We ran HSE06 hybrid DFT on a ZrNiSi(001) slab (space group P4/nmm) (19.0 Å slab) and found that its calculated band gap is 0.00 eV.
When neutral O(i) in Hf10In3Sb3 (space group P-62m) (supercell of 32 atoms) is calculated with HSEsol, the electronic density of states near the Fermi level (within about 0.4 eV) is 0.445 states/eV per atom.
When neutral V(C) (next to 6 Ti) in HfNbTi3C5 (space group I4mm) (supercell of 50 atoms) is calculated with r2SCAN meta-GGA, the electronic density of states near the Fermi level (within about 0.4 eV) is 0.224 states/eV per atom.
We ran HSE06 hybrid DFT on LaInOSe2 (space group P4/nmm) and found that its calculated band gap is 1.93 eV.
When Sb(S) (site 2 of 10) in AgZn3InS5 (space group P1) (1/20 substitution) is calculated with HSE06 hybrid DFT, the calculated widest gap in the density of states around E_F is 1.122 eV, the calculated ε(lowest unoccupied) − ε(highest occupied) is 1.122 eV, the M_tot per cell is 1 μ_B and the maximum local spin moment is 0.278 μ_B.
When Sb(Sn) in SnSiTe3 (space group P-1) (1/6 substitution) is calculated with DFT (PBEsol), the substitution energy E_sub is 0.54 eV.
We ran HSE06 hybrid DFT on the (11-20) surface of Zr3C (space group R-3m) (4.9 Å film) and found that its calculated band gap is 0.00 eV.
We ran r2SCAN+SOC on Tl(Al) in CaZn4Al2 (space group I4/mmm) (1/8 substitution) and found that its electronic density of states near the Fermi level (within about 0.4 eV) is 0.356 states/eV per atom.
We ran r2SCAN meta-GGA on Cu(Hg) in Cd2Hg2SeTe3 (space group Pmm2) (1/8 substitution) and found that its lattice parameter a is 4.522 angstrom, its cell length b is 9.072 angstrom, its lattice constant c is 6.414 angstrom, its doped-site bond distance d_avg, averaged over the 4 nearest neighbours is 2.547 angstrom and its per-atom volume change ΔV/V_0 is -2.438 %.
When a neutral O interstitial in Co3O4 (space group Fd-3m) (28-atom cell) is calculated with r2SCAN meta-GGA, the M_tot per cell is 2 μ_B and the maximum local spin moment is 2.461 μ_B.
We ran DFT-LDA on a ScZrBi(100) slab (space group P4/nmm) (10.6 Å slab) and found that its electronic density of states near the Fermi level (within about 0.2 eV) is 1.185 states/eV per atom.
When MnFe4Ge3 (space group Im-3m) is calculated with r2SCAN meta-GGA (remark: doubtful), the highest zone-center phonon frequency of the computed cell is 262.7 1/cm, the orbital magnetic moment of the most magnetic element is 0.015 μ_B and the excess enthalpy over a mechanical mixture of Im-3m Mn5Ge3 and Im-3m Fe5Ge3 is 16.41 meV/atom.
When Cu substituting for Zn in MgCdZnSe3 (space group Cm) (1 in 6) is calculated with r2SCAN+rVV10, the calculated widest gap in the density of states around E_F is 1.501 eV and the calculated ε(lowest unoccupied) − ε(highest occupied) is 0.081 eV.
We ran r2SCAN meta-GGA on a Li2HCl(11-20) slab (space group R-3m) (5.0 Å slab) and found that its ionization energy is 5.34 eV.
We ran r2SCAN meta-GGA on the (111) surface of NpH2 (space group Fm-3m) (11.8 Å film) (remark: not the ground state) and found that its work function is 2.50 eV.
When O(N) in Sr4N2HBr (space group R-3m) (1/8 substitution) is calculated with HSE06 hybrid DFT, the calculated widest gap in the density of states around E_F is 2.529 eV and the calculated ε(lowest unoccupied) − ε(highest occupied) is 0.000 eV.